With r²SCAN, we obtain for In2PdTi [P4/mmm, tetragonal] an interband part of Im ε(ω) at a photon energy of 0.5 eV of 43, an interband part of Im ε(ω) at a photon energy of 0.75 eV of 42, an interband part of Im ε(ω) at a photon energy of 1 eV of 33, an interband part of Im ε(ω) at a photon energy of 1.25 eV of 29, an interband part of Im ε(ω) at a photon energy of 1.5 eV of 22 and an interband part of Im ε(ω) at a photon energy of 2 eV of 14.
With r²SCAN, we obtain for CoFeP2 [Pmn21, orthorhombic] an interband part of Im ε(ω) at a photon energy of 3 eV of 12 and an interband part of Im ε(ω) at a photon energy of 5 eV of 14.
With r²SCAN, we obtain for Sr3Pd4In2 [C2/m] an interband part of Im ε(ω) at a photon energy of 3 eV of 5.7 and an interband part of Im ε(ω) at a photon energy of 5 eV of 3.7.
Calculations on SnPd6Ca2 [C2/m, monoclinic] with r²SCAN yield an interband part of Im ε(ω) at a photon energy of 0.5 eV of 69, an interband part of Im ε(ω) at a photon energy of 0.75 eV of 63, an interband part of Im ε(ω) at a photon energy of 1 eV of 43, an interband part of Im ε(ω) at a photon energy of 1.25 eV of 31, an interband part of Im ε(ω) at a photon energy of 1.5 eV of 23 and an interband part of Im ε(ω) at a photon energy of 2 eV of 16.
Calculations on Nb3N [Pnma, orthorhombic] with r²SCAN yield an interband part of Im ε(ω) at a photon energy of 0.5 eV of 94, an interband part of Im ε(ω) at a photon energy of 0.75 eV of 60, an interband part of Im ε(ω) at a photon energy of 1 eV of 43, an interband part of Im ε(ω) at a photon energy of 1.25 eV of 38, an interband part of Im ε(ω) at a photon energy of 1.5 eV of 36 and an interband part of Im ε(ω) at a photon energy of 2 eV of 29.
Calculations on TiNi4Al3 [P4/mmm] with r²SCAN yield an interband part of Im ε(ω) at a photon energy of 3 eV of 12 and an interband part of Im ε(ω) at a photon energy of 5 eV of 9.0.
With r2SCAN+rVV10, we obtain for indium antimony telluride [P-3m1, trigonal] an interband part of Im ε(ω) at a photon energy of 3 eV of 16 and an interband part of Im ε(ω) at a photon energy of 5 eV of 6.3.
Calculations on AlNi3La3 [Cmcm, orthorhombic] with r²SCAN yield an interband part of Im ε(ω) at a photon energy of 0.5 eV of 97, an interband part of Im ε(ω) at a photon energy of 0.75 eV of 68, an interband part of Im ε(ω) at a photon energy of 1 eV of 49, an interband part of Im ε(ω) at a photon energy of 1.25 eV of 33, an interband part of Im ε(ω) at a photon energy of 1.5 eV of 25 and an interband part of Im ε(ω) at a photon energy of 2 eV of 21.